wurtzite AlN (P63mc), Sc on Al's site next to Ti on Al's site, charge 0, spin 1/2, about Cs symmetry, nucleus: Al with 4 N at 1.88 to 1.91 Å, 2.98 Å from the atom with the most spin, mean of 2 alike by HSE06 (remark: the isotropic part lacks core polarization) => smallest-magnitude principal component of A(²⁷Al) 2.69 MHz, ²⁷Al principal hyperfine constant Aii (middle in magnitude) 2.99 MHz, largest-magnitude principal value of the ²⁷Al hyperfine tensor 4.66 MHz
α-Al2O3 (R-3c), Au on Al's site, charge 0, spin 1, about C3 symmetry, nucleus: Al with 6 O at 1.84 to 1.97 Å, 2.85 Å from the atom with the most spin, mean of 3 alike by HSE06 (remark: the isotropic part lacks core polarization) => smallest-magnitude principal component of A(²⁷Al) -3.03 MHz, ²⁷Al principal hyperfine constant Aii (middle in magnitude) -4.35 MHz, largest-magnitude principal value of the ²⁷Al hyperfine tensor -4.69 MHz